DFT results

crystal; symmetry; case; method; result
CZTSe; I4̄2m; +2% biaxial strain in the (110) plane, other dimensions held; PET-OMAD-S (machine-learned potential); "energy relative to the unstrained cell 7.843 meV/atom; mean in-plane stress, positive in tension 2.648 GPa"
CdHg₄Se₃Te₂; Imm2; +0.8% biaxial strain in the (001) plane; PBEsol; "energy relative to the unstrained cell 0.453 meV/atom; mean in-plane stress, positive in tension 0.289 GPa"
Ru3Zn; P-6m2; +2% biaxial strain in the (10-10) plane, other dimensions held; PET-OMat-S (machine-learned potential); "energy relative to the unstrained cell 16.32 meV/atom; mean in-plane stress, positive in tension 9.054 GPa"
K2ThBr6; P-31m; +2% uniaxial strain along [11-20], other dimensions held; PET-OMat-S+D3(BJ) (machine-learned potential); "energy relative to the unstrained cell 0.905 meV/atom; uniaxial stress, positive in tension 0.365 GPa"